DFT results

crystal, space group, theory, remark, effective mass of electrons [m_0]
Mg2SnSiN4, I-42m, PBEsol+D3(BJ), -, 0.23
Al1 O6 Pb2 Ta1, Fm-3m, OFR2, -, 0.27
Ac1 Br1 Mg1 Si1, R-3m, rVV10, -, 0.50
Ge2 P3 Sb1 Zn2, C2, MS1, doubtful, 0.12
Ba2 S1 Se2, P-1, r2SCAN, -, 0.43
HfGeO4, Pmmm, MN15-L, -, 0.31
K2 Pt1 S2, Cmc21, PBEsol, -, 0.71
Y2Si2Se7, C2/m, r²SCAN+rVV10, -, 0.32
H2 K2 Pd1, I4/mmm, r2SCAN, -, 0.34
O3 Sb1 Y1, R3m, HLE17, -, 0.90
Al4SiO8, C2/m, r²SCAN+D3(BJ)-ATM, -, 0.41
Mg1 S1 Te3 Zn3, Pmm2, PBEsol, -, 0.13
Bi1 Mg2 Sb1 Sr1, P3m1, r2SCAN, -, 0.31
ScAlO3, R3c, AM05, -, 2.65
Be2 Br5 Cl1 Cs2, Cm, r2SCAN, -, 0.36
Mg1 O4 Sc2, Imma, r2SCAN, -, 1.05
As3 Hg1 O6 Tl1, R3, HSE03, -, 0.88
calcium selenogallate, P-42m, r²SCAN+D3(BJ), -, 0.21
In2TiF6, C2/m, SCAN+rVV10, -, 1.60
Be1 Cd1 Mg2 Te4, P-42m, TASK, -, 0.24
O2 S3 Sb2 Sr2, C2/m, BEEF-vdW, -, 0.40
NaAgGa2S4, I-42m, r2SCAN, -, 0.23
Ag3 Cu1 Fr2 Rb2 Te4, Cm, HSEsol, -, 0.13
Cs1 Cu1 Si2, P42/mmc, mTASK, -, 0.40